First-principles data

rigid-ion Morse (force field) predicts that TiSi2O6 (C2) (+0.75% biaxial strain in the (001) plane) has an energy relative to the unstrained cell of 0.340 meV/atom and a mean in-plane stress, positive in tension of 0.535 GPa.

MEAM (force field) predicts that MnFeNi2 (Imm2) (+1.5% biaxial strain in the (001) plane) has an energy relative to the unstrained cell of 3.177 meV/atom and a mean in-plane stress, positive in tension of 2.815 GPa.

PET-OMat-S (machine-learned potential) predicts that WMoN2 (P-3m1) (-4.5% uniaxial strain along [1-100], other dimensions held) has an energy relative to the unstrained cell of 41.83 meV/atom and a uniaxial stress, positive in tension of -30.95 GPa.

GGA-PBEsol predicts that 27R-SiC (R3m) (+4.5% uniaxial strain along [0001]) has an energy relative to the unstrained cell of 32.73 meV/atom and a uniaxial stress, positive in tension of 21.90 GPa.

PET-OMAD-S+D3(BJ) (machine-learned potential) gives ordered MoS$_{0.5}$SeTe$_{0.5}$ (No. 8) (under uniaxial strain of +2.4% in the [001] direction) an energy relative to the unstrained cell of 5.353 meV/atom and a uniaxial stress, positive in tension of 3.842 GPa.

LDA predicts that Pb$_3$CdTe$_4$ (No. 74) ((100) in-plane biaxial strain of -2.4%) has an energy relative to the unstrained cell of 17.18 meV/atom and a mean in-plane stress, positive in tension of -4.010 GPa.

PET-OMAD-S (machine-learned potential) predicts that ordered Hf$_{0.5}$Ti$_{0.5}$O$_2$ (No. 12) ((001) in-plane biaxial strain of -0.8%) has an energy relative to the unstrained cell of 1.451 meV/atom and a mean in-plane stress, positive in tension of -2.279 GPa.

GFN1-xTB (tight binding) gives cubic Ti$_2$C ((001) in-plane biaxial strain of +1%) an energy relative to the unstrained cell of 2.629 meV/atom and a mean in-plane stress, positive in tension of 2.782 GPa.